{"compound": "InGaZnO4 quenched into the amorphous state at 270 K ps⁻¹", "system": "O atom (bonded to 2 In and 1 Ga; 2.79 Å from the defect) at an O vacancy (charge 0; the missing O was bonded to 1 In and 2 Ga; nearest metals Ga at 1.4 Å, Ga at 1.5 Å, In at 2.3 Å, In at 3.3 Å and In at 3.7 Å)", "method": "DFT (r2SCAN)", "remark": "such values missed their lab check; a learned potential made the glass; includes a lasting rearrangement of the glass", "quadrupole coupling C_Q of ¹⁷O [MHz]": 3.43, "field-gradient asymmetry η": 0.67}
{"compound": "amorphous In-Ga-Zn oxide (In:Ga:Zn = 1:3:2)", "system": "O atom (bonded to 1 In and 3 Zn; 3.01 Å from the defect) at interstitial H (charge -1; as H on metal; nearest metals Ga at 1.6 Å, Ga at 2.5 Å, Zn at 2.8 Å, Zn at 2.9 Å and Zn at 3.4 Å)", "method": "HSE06 on r2SCAN geometries", "remark": "such values missed their lab check; a learned potential made the glass; usually not the lowest form at this charge; includes a lasting rearrangement of the glass", "quadrupole coupling C_Q of ¹⁷O [MHz]": -3.12}
{"compound": "a-InGaZnO (In:Ga:Zn = 1:3:6)", "system": "O atom (bonded to 1 Ga and 3 Zn; 2.85 Å from the defect) at interstitial H (charge -1; as H on metal; nearest metals Zn at 1.6 Å, Zn at 1.7 Å, Zn at 2.7 Å, Zn at 3.0 Å and Zn at 3.0 Å)", "method": "HSE06 on r2SCAN geometries", "remark": "such values missed their lab check; a learned potential made the glass; usually not the lowest form at this charge; the sign means little, as η is near 1", "quadrupole coupling C_Q of ¹⁷O [MHz]": -1.89}
{"compound": "a-InGaZnO (In:Ga:Zn = 10:1:1)", "system": "O atom (bonded to 4 In; 2.36 Å from the defect) at an O vacancy holding one H (charge -1; as H on metal; the missing O was bonded to 4 In; nearest metals In at 2.2 Å, In at 2.4 Å, In at 2.5 Å, In at 2.6 Å and In at 2.6 Å)", "method": "DFT (r2SCAN)", "remark": "such values missed their lab check; a learned potential made the glass; it may ionize in a larger cell; metals trap two of the electrons, and in HSE06 such forms are almost never as stable as charge +1", "quadrupole coupling C_Q of ¹⁷O [MHz]": 2.39, "field-gradient asymmetry η": 0.57}
{"compound": "a-InGaZnO (In:Ga:Zn = 3:2:1)", "system": "O atom (bonded to 2 In and 1 Ga; 3.96 Å from the defect) at interstitial H (charge -1; as H on metal; nearest metals In at 1.7 Å, Zn at 2.8 Å, In at 3.1 Å, Ga at 3.2 Å and Ga at 3.2 Å)", "method": "HSE06 on r2SCAN geometries", "remark": "such values missed their lab check; a learned potential made the glass; usually not the lowest form at this charge", "quadrupole coupling C_Q of ¹⁷O [MHz]": 4.32}
{"compound": "amorphous In-Ga-Zn oxide (In:Ga:Zn = 2:2:1)", "system": "O atom (bonded to 3 In; 2.68 Å from the defect) at interstitial H (charge -1; as H on metal; nearest metals Zn at 1.6 Å, In at 2.1 Å, Ga at 2.7 Å, In at 2.8 Å and In at 3.3 Å)", "method": "HSE06 on r2SCAN geometries", "remark": "such values missed their lab check; a learned potential made the glass; usually not the lowest form at this charge; includes a lasting rearrangement of the glass", "quadrupole coupling C_Q of ¹⁷O [MHz]": 6.12}
{"compound": "amorphous In-Ga oxide (In:Ga = 1:1)", "system": "O atom (bonded to 1 In and 2 Ga at 1.82 to 2.06 Å), defect-free, quenched sample 4", "method": "LAK on r2SCAN geometries", "remark": "such values missed their lab check; a learned potential made the glass", "quadrupole coupling C_Q of ¹⁷O [MHz]": 5.74}
{"compound": "a-InGaZnO (In:Ga:Zn = 3:1:1)", "system": "O atom (bonded to 3 In and 1 Ga; 3.89 Å from the defect) at an O vacancy holding two H (charge 0; as two H on metals; the missing O was bonded to 2 In and 2 Zn; nearest metals Zn at 1.9 Å, In at 2.2 Å, Zn at 2.5 Å, In at 2.5 Å and Zn at 3.0 Å)", "method": "DFT (r2SCAN)", "remark": "such values missed their lab check; a learned potential made the glass", "quadrupole coupling C_Q of ¹⁷O [MHz]": -3.37, "field-gradient asymmetry η": 0.45}
{"compound": "a-InGaZnO (In:Ga:Zn = 1:2:1)", "system": "O atom (neighbours Ga at 1.82 Å (which has 4 O), In at 2.09 Å (6 O), In at 2.18 Å (5 O); 2.33 Å from the defect) at interstitial H (charge -1; as H on metal; nearest metals Zn at 1.6 Å, In at 1.9 Å, Ga at 2.8 Å, In at 2.9 Å and In at 2.9 Å)", "method": "LAK on r2SCAN geometries", "remark": "such values missed their lab check; a learned potential made the glass; usually not the lowest form at this charge", "quadrupole coupling C_Q of ¹⁷O [MHz]": 5.13, "field-gradient asymmetry η": 0.88}
{"compound": "a-InGaZnO (In:Ga:Zn = 3:1:2)", "system": "O atom (bonded to 4 In; 3.01 Å from the defect) at an O vacancy holding one H (charge +1; as H on metal; the missing O was bonded to 3 In and 1 Zn; nearest metals Zn at 1.7 Å, In at 2.2 Å, In at 2.5 Å, In at 2.6 Å and In at 3.4 Å)", "method": "LAK on r2SCAN geometries", "remark": "such values missed their lab check; a learned potential made the glass; includes a lasting rearrangement of the glass", "quadrupole coupling C_Q of ¹⁷O [MHz]": 1.46}
{"compound": "a-InGaZnO (In:Ga:Zn = 5:1:6)", "system": "O atom (bonded to 4 Zn at 1.98 to 2.12 Å), melt-quench model no. 3, without defects", "method": "LAK on r2SCAN geometries", "remark": "such values missed their lab check; a learned potential made the glass", "quadrupole coupling C_Q of ¹⁷O [MHz]": 3.58}
{"compound": "a-InGaZnO (In:Ga:Zn = 5:1:3)", "system": "O atom (bonded to 2 In and 1 Zn; 3.17 Å from the defect) at interstitial H (charge -1; as a hydroxyl; nearest metals Zn at 2.7 Å, In at 2.8 Å, In at 2.8 Å, In at 2.8 Å and Zn at 2.9 Å)", "method": "HSE06 on r2SCAN geometries", "remark": "such values missed their lab check; a learned potential made the glass; it may ionize in a larger cell; metals trap two of the electrons, and in HSE06 such forms are almost never as stable as charge +1; includes a lasting rearrangement of the glass", "quadrupole coupling C_Q of ¹⁷O [MHz]": 4.59}
{"compound": "a-InGaZnO (In:Ga:Zn = 1:4:1)", "system": "O atom (bonded to 1 In and 2 Ga at 1.80 to 2.50 Å), melt-quench model no. 1, without defects", "method": "DFT (r2SCAN)", "remark": "such values missed their lab check; a learned potential made the glass", "quadrupole coupling C_Q of ¹⁷O [MHz]": 5.32, "field-gradient asymmetry η": 0.35}
{"compound": "a-InGaZnO (In:Ga:Zn = 4:1:1)", "system": "O atom (bonded to 3 In and 1 Zn; 3.38 Å from the defect) (the lower in coupling of 2 such) at interstitial H (charge +1; as a hydroxyl; nearest metals In at 2.3 Å, In at 2.6 Å, Zn at 2.6 Å, In at 2.6 Å and In at 2.8 Å)", "method": "LAK on r2SCAN geometries", "remark": "such values missed their lab check; a learned potential made the glass", "quadrupole coupling C_Q of ¹⁷O [MHz]": -2.04}
{"compound": "amorphous ternary oxide containing indium and gallium in a mole ratio of 3 to 1", "system": "O atom (bonded to 2 In and 1 Ga; 2.52 Å from the defect) at an O vacancy holding one H (charge -1; as H on metal; the missing O was bonded to 1 In and 2 Ga; nearest metals Ga at 1.7 Å, Ga at 1.9 Å, In at 2.0 Å, In at 3.2 Å and Ga at 3.2 Å)", "method": "LAK on r2SCAN geometries", "remark": "such values missed their lab check; a learned potential made the glass; it may ionize in a larger cell; metals trap two of the electrons, and in HSE06 such forms are almost never as stable as charge +1", "quadrupole coupling C_Q of ¹⁷O [MHz]": 4.72}
{"compound": "amorphous In-Ga-Zn oxide (In:Ga:Zn = 4:2:3)", "system": "O atom (bonded to 2 In, 1 Ga and 1 Zn at 1.92 to 2.20 Å), defect-free, quenched sample 1", "method": "LAK on r2SCAN geometries", "remark": "such values missed their lab check; a learned potential made the glass", "quadrupole coupling C_Q of ¹⁷O [MHz]": 1.97}
{"compound": "amorphous Ga2O3 (a-Ga2O3)", "system": "O atom (bonded to 3 Ga; 3.69 Å from the defect) at an O vacancy (charge 0; the missing O was bonded to 3 Ga; nearest metals Ga at 1.6 Å, Ga at 1.6 Å, Ga at 3.0 Å, Ga at 3.1 Å and Ga at 3.8 Å)", "method": "LAK on r2SCAN geometries", "remark": "such values missed their lab check; a learned potential made the glass", "quadrupole coupling C_Q of ¹⁷O [MHz]": 3.89}
{"compound": "amorphous ternary oxide containing gallium and zinc in a mole ratio of 1 to 5", "system": "O atom (bonded to 4 Zn at 1.95 to 2.06 Å), melt-quench model no. 2, without defects", "method": "LAK on r2SCAN geometries", "remark": "such values missed their lab check; a learned potential made the glass", "quadrupole coupling C_Q of ¹⁷O [MHz]": 1.49}
{"compound": "amorphous In-Ga-Zn oxide (In:Ga:Zn = 2:1:1)", "system": "O atom (bonded to 3 In and 1 Ga at 2.06 to 2.28 Å), defect-free, quenched sample 1", "method": "LAK on r2SCAN geometries", "remark": "such values missed their lab check; a learned potential made the glass", "quadrupole coupling C_Q of ¹⁷O [MHz]": -1.81}
{"compound": "a-InGaZnO (In:Ga:Zn = 2:3:1)", "system": "O atom (bonded to 2 Ga and 1 Zn; to 1 In, 2 Ga and 1 Zn without the defect; 3.45 Å from the defect) at interstitial H (charge +1; as a hydroxyl; nearest metals Ga at 2.6 Å, Zn at 2.6 Å, Ga at 2.6 Å, Ga at 2.9 Å and Ga at 3.3 Å)", "method": "LAK on r2SCAN geometries", "remark": "such values missed their lab check; a learned potential made the glass", "quadrupole coupling C_Q of ¹⁷O [MHz]": 4.80}
{"compound": "amorphous ternary oxide containing indium and zinc in a mole ratio of 1 to 5", "system": "O atom (bonded to 1 In and 3 Zn; 3.20 Å from the defect) at interstitial H (charge -1; as a hydroxyl; nearest metals Zn at 2.3 Å, Zn at 2.3 Å, Zn at 2.6 Å, Zn at 2.7 Å and Zn at 2.9 Å)", "method": "DFT (r2SCAN)", "remark": "such values missed their lab check; a learned potential made the glass; it may ionize in a larger cell; metals trap two of the electrons, and in HSE06 such forms are almost never as stable as charge +1", "quadrupole coupling C_Q of ¹⁷O [MHz]": -2.91, "field-gradient asymmetry η": 0.67}
{"compound": "amorphous ternary oxide containing gallium and zinc in a mole ratio of 1 to 1", "system": "O atom (bonded to 1 Ga and 2 Zn; 2.67 Å from the defect) at interstitial H (charge -1; as H on metal; nearest metals Zn at 1.6 Å, Zn at 1.9 Å, Ga at 2.2 Å, Ga at 3.0 Å and Ga at 3.1 Å)", "method": "DFT (r2SCAN)", "remark": "such values missed their lab check; a learned potential made the glass; usually not the lowest form at this charge", "quadrupole coupling C_Q of ¹⁷O [MHz]": 5.55, "field-gradient asymmetry η": 0.38}
{"compound": "amorphous In-Ga-Zn oxide (In:Ga:Zn = 1:1:2)", "system": "O atom (bonded to 4 Zn; 2.50 Å from the defect) at an O vacancy (charge +2; the missing O was bonded to 1 In and 3 Zn; nearest metals In at 2.1 Å, Zn at 2.3 Å, Zn at 2.5 Å, Zn at 2.8 Å and Ga at 3.4 Å)", "method": "LAK on r2SCAN geometries", "remark": "such values missed their lab check; a learned potential made the glass", "quadrupole coupling C_Q of ¹⁷O [MHz]": 1.78}